Simulation summary

crystal, case, method, remark, result
"Sb-doped SiGe (F-43m, 3.7×10²⁰ cm⁻³, 1.56% of Ge sites substituted)", "atomically ordered alloy, neutral dopants on a regular lattice, r2SCAN cell of the dopant-free crystal, SOC off", r²SCAN, not checked against measurements, "dopant scattering potential for electrons (rms matrix element times cell volume, between states 0.57 Å⁻¹ apart and 0.04 eV from the band edge) 7 eV Å³"
"Ba–Ir pair (neutral atoms, isolated)", "lowest electronic state found, classical scattering, repulsive part of the potential, vs. center-of-mass energy", scalar-relativistic LDA, not checked against measurements, momentum-transfer cross section (at 100 eV) 5.45 Å²; momentum-transfer cross section (at 300 eV) 3.75 Å²; momentum-transfer cross section (at 1000 eV) 2.23 Å²; momentum-transfer cross section (at 3000 eV) 1.26 Å²
hydrogen substituting for oxygen (H_O) in a-InGaZnO₄ at a low density of 5.24 g/cm³, "q = +1, d(H–Ga) = 1.63 Å, d(H–Zn) = 1.73 Å, d_min(H···O) = 2.66 Å", r²SCAN, a learned potential made the glass; this method's wavenumbers just missed their lab check, highest harmonic wavenumber of H 1815 cm-1; Bader charge of H -0.44 e
the gas-phase reaction MoCl5 + cyclo[OSiH2OSiH2] → Mo(OSiH2OSiH2Cl)Cl4, second reactant: a molecular model of a siloxane ring of two Si; surface modeled: silica, ωB97X-D3(BJ), -, "Mo-Cl distance (broken bond, in the product) 5.41 Å; Mo-Cl Mayer bond order (broken bond, in the product) 0.00; Mo-O distance (new bond in the product) 1.77 Å; Mo-O Mayer bond order (new bond in the product) 1.14; Si-Cl distance (new bond in the product) 2.04 Å; Si-Cl Mayer bond order (new bond in the product) 1.16"
HCOOH(ads) → HCOO(ads) + H(ads) on Mo(110) at a Cl precoverage of 8.9 nm⁻², supercell area of 1.12 nm², harmonic transition-state theory on rev-vdW-DF2, "this method missed its lab check on clean surfaces' barriers; the layer rearranges into a higher form than its reference, and a lower one may exist", "log10 of the forward rate constant in s⁻¹ (200 °C) 6.9; log10 of the forward rate constant in s⁻¹ (300 °C) 7.5; log10 of the forward rate constant in s⁻¹ (400 °C) 8.0; log10 of the backward rate constant in s⁻¹ (300 °C, per site at unit coverages) 6.8"
a-SiO₂ surface terminated by 4.1 Si-CH₃ nm⁻², "reaction HfCl4 → HfCl3* + Cl* (opening one of the surface's Si-O bonds), surface cell area 1.45 nm²", rev-vdW-DF2//r2SCAN+rVV10, r2SCAN+rVV10 missed its lab check on barriers; an unconfirmed saddle; may include the release of crowding strain; one patch of a glass that a learned potential made; the slab may have a lower form, activation barrier (from the adsorbed state) 1.77 eV; transition-state energy (relative to the separated reactants) 1.01 eV
reaction chain-C6* → CCCC* + C2* on Ru/Si-terminated CsCl-type RuSi(110), chain-C6: a chain of bare carbon atoms, harmonic transition-state theory on rev-vdW-DF2, this method missed its lab check on barriers; the surface itself rearranges; a much lower path may exist, "log10 of the forward rate constant in s⁻¹ (200 °C) -7.6; log10 of the forward rate constant in s⁻¹ (300 °C) -4.1; log10 of the forward rate constant in s⁻¹ (400 °C) -1.7; log10 of the backward rate constant in s⁻¹ (300 °C, per site at unit coverages) 4.1"
"Si(100)-2×1 surface saturated with H–Si–Si–NH₂ dimers, all oriented the same way within a row", "surface N atom (bonded to 2 H and Si, and to B of the adsorbate; donating an H bond to N; 0.1 Å above the adsorbate-free surface's top heavy atom) beside intact adsorbed BCl3, 0.85 nm⁻² coverage", r2SCAN on r2SCAN+rVV10 geometries, -, "Bader charge of N (ground state) -1.70 e; Bader charge of N (with the core hole, counting its charge) -1.55 e"
fcc Cu Σ5 (210)[001] symmetric tilt grain boundary with P segregant, "replacing Cu, 7.0 solute atoms per nm²", r2SCAN + Landauer transport, this method missed its lab check on pure metals' clean boundaries; the solute changed the boundary's structure; may not be converged, specific resistance added to the clean boundary's 0.681 fΩ m²; specific resistance 0.822 fΩ m²; mean electron reflection probability 48.8 %; Landauer conductance per area 0.5934 ×10¹⁵ S/m²
gaseous InCl2I, name: dichloroiodoindium, CCSD(T)//ωB97X-D3(BJ), not checked against measurements, vertical ionization energy 10.23 eV; adiabatic ionization energy 9.73 eV; adiabatic electron affinity 2.40 eV
"CNH₂ adsorbate on Mo₅Si₃(110), Si-terminated", -, rev-vdW-DF2, this method missed its lab check, "formation energy (against CH4(g), NH3(g) and H2(g)) 0.87 eV"
face-centered cubic elemental barium, r²SCAN geometry, r2SCAN with spin–orbit coupling, the lattice has imaginary phonons at 295 K in one or more functionals, mean Fermi velocity 2.92 ×10⁵ m/s
clean TiN(100), "reaction MeSH → SMe* + H* (by S-H scission, on the surface's metal atoms; MeSH = methanethiol), surface cell area 1.16 nm², p = 10 Pa", transition-state theory on optB88-vdW//r2SCAN+rVV10, r2SCAN+rVV10 missed its lab check on sticking probabilities; a structure isn't fully relaxed, Arrhenius activation energy of the reaction from the adsorbed state (250 °C) 0.49 eV; log10 of the rate constant of the reaction from the adsorbed state in s⁻¹ (250 °C) 7.8; log10 of the reverse rate constant in s⁻¹ (250 °C) 5.0; log10 of the reaction probability per collision (250 °C) -1.8
CO on O-precovered Rh(111) (6.0 O/nm²), supercell area of 1.01 nm², rev-vdW-DF2, -, shortest bond from adsorbate C to surface Rh 1.84 Å; C-O bond length within the adsorbate 1.15 Å
hydrogen-passivated silicon (001) surface with 2×1 periodicity, "reaction SiCl2(g) + H* → SiHCl2* (insertion in a surface bond) at a surface Ge atom next to Si, 2.36 nm² supercell", ωB97M-V//r2SCAN+rVV10, not checked against measurements, activation barrier (from the adsorbed state) 0.82 eV; transition-state energy (relative to the separated reactants) 0.31 eV; reverse barrier 2.30 eV; overall barrier (largest rise from any state to a later one) 0.82 eV
gas-phase dissociative electron attachment e⁻ + CoMe2 → CoMe + CH3⁻, -, r2SCAN-D4//ωB97X-D3(BJ), not checked against measurements, thermochemical threshold energy at 0 K 2.02 eV